DFT results

Within DFT-HSE06, Bi<sub>2</sub>CdSe<sub>3</sub>Br<sub>2</sub> [#12] is found to have a calculated least direct gap of 1.60 eV.